First-principles data

KCrOCl$_{4}$ in #79 was studied in r²SCAN+U, where its total magnetic moment per atom equals 0.14 Bohr magnetons per atom.

YZn$_{2}$Ga$_{2}$ in #139 was studied in r2SCAN, where its total magnetic moment per atom equals 0.00 Bohr magnetons per atom.

TiCoAuZn in #129 was studied in r2SCAN, where its total magnetic moment per atom equals 0.32 Bohr magnetons per atom.

NaAgCl4 in I4/mcm was studied in HSEsol, where its total magnetic moment per atom equals 0.00 Bohr magnetons per atom.

Bi$_{7}$Se$_{9}$Br$_{3}$ in #143 was studied in r²SCAN+rVV10, where its total magnetic moment per atom equals 0.00 Bohr magnetons per atom.

CsTa3S6 (cesium tantalum sulfide) in P-62m was studied in r²SCAN+rVV10, where its total magnetic moment per atom equals 0.04 Bohr magnetons per atom.

Mg7Bi in Fm-3m was studied in r²SCAN+rVV10, where its total magnetic moment per atom equals 0.00 Bohr magnetons per atom.

TlCl in #63 was studied in r²SCAN+rVV10, where its total magnetic moment per atom equals 0.00 Bohr magnetons per atom.

K$_{2}$PtF$_{6}$ in #164 was studied in r²SCAN+rVV10, where its total magnetic moment per atom equals 0.00 Bohr magnetons per atom.

Within r2SCAN, GdOs3BeB in P63/mmc is found to have a total magnetic moment per atom of 1.09 Bohr magnetons per atom.

NaVF$_{3}$ in #43 was studied in r²SCAN+rVV10, where its total magnetic moment per atom equals 0.00 Bohr magnetons per atom.

CeFe2B6 (cerium iron boride) in Immm was studied in PBE, where its total magnetic moment per atom equals 0.00 Bohr magnetons per atom.

Within r2SCAN, SrSi$_{2}$ in #65 is found to have a total magnetic moment per atom of 0.00 Bohr magnetons per atom.

Ag$_{2}$SnBr$_{6}$ in #148 was studied in r²SCAN+rVV10, where its total magnetic moment per atom equals 0.00 Bohr magnetons per atom.

EuBi$_{3}$O$_{4}$Cl$_{4}$ in #25 was studied in r²SCAN+rVV10 (remark: the magnetic order is undecided), where its total magnetic moment per atom equals 0.50 Bohr magnetons per atom.

RbSrBi in R-3m was studied in r2SCAN, where its total magnetic moment per atom equals 0.00 Bohr magnetons per atom.